[DFT (PBE)] RuNiAl₂ in No. 123, (001) plane strained biaxially by +3%: density of states within about 0.2 eV of the Fermi level = 0.344 states/eV per atom, mean Fermi velocity = 5.408 10⁵ m/s, energy relative to the unstrained cell = 22.20 meV/atom, mean in-plane stress, positive in tension = 9.061 GPa
[DFT (PBE)] Ruddlesden-Popper Sr₂MoO₄, uniaxial [110] strain of -2.4%: density of states within about 0.2 eV of the Fermi level = 0.330 states/eV per atom